Simulation summary

intermetallic Rh5Pd (110) (#123), thickness t = 5.7 Å by GGA-PBEsol → E_surf 2.6 J m-2
ordered TlBr0.8I0.2 (100) (#12), thickness t = 13.5 Å by PET-OMat-S (machine-learned potential) → E_surf 0.1 J m-2
KCNSe (010) (#14), thickness t = 11.2 Å by BEEF-vdW (remark: doubtful: it includes the strain energy of another functional's geometry) → E_surf 0.2 J m-2
CsHgBrI2 (P21/m), (110) surface, 10.2 Å film by GGA-PBEsol → E_surf 0.1 J m-2
Sr2Ag2NiO2Se2 (100) (#139), thickness t = 5.9 Å by HSE (remark: doubtful: it includes the strain energy of another functional's geometry) → E_surf 0.9 J m-2
copper germanide CuGe (#194), (11-20) surface, thickness t = 11.3 Å by r²SCAN → E_surf 1.1 J m-2
intermetallic TiCuAl2 (11-20) (#166), thickness t = 5.6 Å by PET-OMAD-S (machine-learned potential) → E_surf 1.4 J m-2
Ti2CSb (10-10) (#194), thickness t = 11.1 Å by r²SCAN → E_surf 2.2 J m-2